Calculated properties

* pristine iridium (111) substrate, surface Ir atom (bonded to 9 Ir, and to W of the adsorbate; level with the adsorbate-free surface's top heavy atom) beside intact adsorbed WCl5, adsorbate coverage of 0.98 per nm²: PBEsol ΔSCF on r²SCAN+rVV10 geometries (remark: its lab check passed, but had no case like this) E<sub>B</sub>(Ir 4f7/2) (E<sub>F</sub> = 0, calibrated to one experimental line) 60.61 eV, Ir 4f7/2 BE shift from the substrate signal -0.19 eV